Calculated properties

At the HSE06 on r2SCAN geometries level, an O atom (bonded to 1 In, 2 Ga and 1 Zn at 1.90 to 2.17 Å) (the higher in coupling of 2 such) in low-density a-InGaZnO4 (ρ = 5.53 g/cm³) (defect-free, quenched sample 5) (remark: such values missed their lab check; a learned potential made the glass) shows a C_Q (e²qQ/h) of ¹⁷O of 2.49 MHz.
At the r2SCAN level, an O atom (bonded to 1 In, 1 Ga and 1 Zn; 3.04 Å from the defect) at an O vacancy (charge +2; the missing O was bonded to 3 In and 1 Ga; nearest metals In at 2.0 Å, In at 2.4 Å, In at 2.7 Å, Ga at 2.9 Å and In at 3.2 Å) in amorphous oxide with a metal composition of In:Ga:Zn = 4:2:3 (remark: such values missed their lab check; a learned potential made the glass) shows a C_Q (e²qQ/h) of ¹⁷O of 7.24 MHz and a quadrupolar asymmetry of 0.35.
According to r2SCAN with semicore states, an O atom (bonded to 3 In at 2.04 to 2.10 Å) (the higher in coupling of 2 such) in amorphous In-Ga-Zn oxide (In:Ga:Zn = 10:1:1) (defect-free, quenched sample 4) (remark: such values missed their lab check; a learned potential made the glass) has a C_Q (e²qQ/h) of ¹⁷O of 6.55 MHz.
At the HSE06 on r2SCAN geometries level, an O atom (bonded to 2 Ga and 1 Zn; 3.90 Å from the defect) at an O vacancy holding one H (charge +1; as H on metal; the missing O was bonded to 3 Ga; nearest metals Ga at 1.8 Å, Ga at 2.2 Å, Ga at 2.4 Å, Ga at 3.3 Å and Ga at 3.5 Å) in amorphous Ga-Zn oxide (Ga:Zn = 5:1) (remark: such values missed their lab check; a learned potential made the glass; the sign means little, as η is near 1) shows a C_Q (e²qQ/h) of ¹⁷O of -5.24 MHz.
At the HSE06 on r2SCAN geometries level, an O atom (bonded to 1 In and 2 Ga; 3.20 Å from the defect) at an O vacancy holding two H (charge 0; as two H on metals; the missing O was bonded to 1 In and 2 Ga; nearest metals Ga at 1.9 Å, Ga at 2.0 Å, In at 2.2 Å, In at 3.2 Å and Ga at 3.2 Å) in amorphous In-Ga-O with In:Ga = 1:1 (remark: such values missed their lab check; a learned potential made the glass) shows a C_Q (e²qQ/h) of ¹⁷O of 4.60 MHz.
At the r2SCAN with semicore states level, an O atom (bonded to 4 Zn at 1.93 to 2.04 Å) in amorphous In-Zn-O with In:Zn = 1:5 (defect-free, quenched sample 1) (remark: such values missed their lab check; a learned potential made the glass) shows a C_Q (e²qQ/h) of ¹⁷O of 3.00 MHz.
According to LAK on r2SCAN geometries, an O atom (bonded to 1 In and 2 Ga; 3.63 Å from the defect) at an O vacancy (charge +2; the missing O was bonded to 1 In, 1 Ga and 1 Zn; nearest metals Zn at 2.1 Å, Ga at 2.7 Å, In at 2.9 Å, Zn at 3.4 Å and Ga at 3.5 Å) in amorphous In-Ga-Zn oxide (In:Ga:Zn = 1:2:1) (remark: such values missed their lab check; a learned potential made the glass; includes a lasting rearrangement of the glass) has a C_Q (e²qQ/h) of ¹⁷O of 5.30 MHz.
At the LAK on r2SCAN geometries level, an O atom (bonded to 1 In, 1 Ga and 2 Zn; 3.71 Å from the defect) at an O vacancy (charge 0; the missing O was bonded to 2 In and 2 Zn; nearest metals In at 1.6 Å, Zn at 1.8 Å, Zn at 2.1 Å, In at 2.3 Å and Ga at 3.7 Å) in amorphous In-Ga-Zn oxide (In:Ga:Zn = 5:1:6) (remark: such values missed their lab check; a learned potential made the glass) shows a C_Q (e²qQ/h) of ¹⁷O of 3.40 MHz.
According to HSE06 on r2SCAN geometries, an O atom (bonded to 2 Ga and 1 Zn; 3.63 Å from the defect) at an O vacancy (charge 0; the missing O was bonded to 1 In and 2 Ga; nearest metals Ga at 1.5 Å, Ga at 1.6 Å, In at 2.7 Å, Zn at 3.3 Å and In at 3.5 Å) in amorphous oxide with a metal composition of In:Ga:Zn = 1:3:2 (remark: such values missed their lab check; a learned potential made the glass) has a C_Q (e²qQ/h) of ¹⁷O of 5.48 MHz.
At the LAK on r2SCAN geometries level, an O atom (bonded to 4 Zn; 3.86 Å from the defect) at interstitial H (charge -1; as a hydroxyl; nearest metals Zn at 2.4 Å, Ga at 2.5 Å, Zn at 2.5 Å, Zn at 2.5 Å and Ga at 3.0 Å) in amorphous Ga-Zn-O with Ga:Zn = 1:2 (remark: such values missed their lab check; a learned potential made the glass; metals trap two of the electrons, and in HSE06 such forms are almost never as stable as charge +1) shows a C_Q (e²qQ/h) of ¹⁷O of -1.58 MHz.
At the LAK on r2SCAN geometries level, an O atom (bonded to 1 In and 2 Zn; 2.76 Å from the defect) at interstitial H (charge -1; as a hydroxyl; nearest metals Ga at 2.5 Å, Zn at 2.8 Å, In at 2.9 Å, Ga at 3.0 Å and Zn at 3.3 Å) in amorphous oxide with a metal composition of In:Ga:Zn = 1:1:2 (remark: such values missed their lab check; a learned potential made the glass; metals trap two of the electrons, and in HSE06 such forms are almost never as stable as charge +1; includes a lasting rearrangement of the glass) shows a C_Q (e²qQ/h) of ¹⁷O of 2.99 MHz.
At the LAK on r2SCAN geometries level, an O atom (bonded to 3 In; 2.99 Å from the defect) at an O vacancy (charge +2; the missing O was bonded to 4 In; nearest metals In at 2.1 Å, In at 2.2 Å, In at 2.6 Å, In at 2.9 Å and In at 3.5 Å) in amorphous oxide with a metal composition of In:Ga:Zn = 2:1:1 (remark: such values missed their lab check; a learned potential made the glass) shows a C_Q (e²qQ/h) of ¹⁷O of 4.41 MHz.
According to r2SCAN, an O atom (neighbours In at 2.10 Å (which has 5 O), In at 2.17 Å (5 O), In at 2.27 Å (5 O), In at 2.39 Å (6 O); 2.72 Å from the defect) at an O vacancy (charge 0; the missing O was bonded to 4 In; nearest metals In at 2.0 Å, In at 2.0 Å, In at 2.4 Å, In at 2.7 Å and In at 4.0 Å) in amorphous In2O3 (remark: such values missed their lab check; a learned potential made the glass; it may ionize in a larger cell) has a C_Q (e²qQ/h) of ¹⁷O of 3.16 MHz and a quadrupolar asymmetry of 0.40.
According to HSE06 on r2SCAN geometries, an O atom (bonded to 3 In and 1 Ga at 1.94 to 2.36 Å) in amorphous In-Ga-Zn oxide (In:Ga:Zn = 2:2:1) (defect-free, quenched sample 1) (remark: such values missed their lab check; a learned potential made the glass) has a C_Q (e²qQ/h) of ¹⁷O of 3.03 MHz.
According to LAK on r2SCAN geometries, an O atom (bonded to 2 In and 2 Zn; 3.58 Å from the defect) at an O vacancy holding one H (charge -1; as H on metal; the missing O was bonded to 1 In and 2 Zn; nearest metals Zn at 1.8 Å, Zn at 2.0 Å, In at 2.2 Å, In at 3.2 Å and Zn at 3.3 Å) in amorphous In-Zn-O with In:Zn = 1:2 (remark: such values missed their lab check; a learned potential made the glass; it may ionize in a larger cell; metals trap two of the electrons, and in HSE06 such forms are almost never as stable as charge +1) has a C_Q (e²qQ/h) of ¹⁷O of 4.61 MHz.
At the LAK on r2SCAN geometries level, an O atom (bonded to 2 In, 1 Ga and 1 Zn; 2.79 Å from the defect) at interstitial H (charge -1; as a hydroxyl; nearest metals Zn at 2.4 Å, Zn at 2.4 Å, In at 2.7 Å, In at 2.7 Å and Ga at 2.7 Å) in amorphous oxide with a metal composition of In:Ga:Zn = 5:1:3 (remark: such values missed their lab check; a learned potential made the glass; it may ionize in a larger cell; metals trap two of the electrons, and in HSE06 such forms are almost never as stable as charge +1; the sign means little, as η is near 1) shows a C_Q (e²qQ/h) of ¹⁷O of -1.36 MHz.